Computed values

B3LYP-D4/C-PCM with 12 explicit outer waters gives [Si(C<sub>4</sub>H<sub>5</sub>O<sub>6</sub>)(OH)<sub>3</sub>] in water (tetrahedral, singlet, ligand bound by 1 alcohol O, protonated at alcohol O and carboxyl O ×2; ligand, in any protonation state: L-tartrate) a mean bond length from Si to the ligand's alcohol O of 1.636 Å, a d<sub>avg</sub>(Si–OH) of 1.631 Å, a number of hydrogen bonds donated to outer-sphere water molecules of 6 and a number of HOH···solute hydrogen bonds from the outer waters of 6.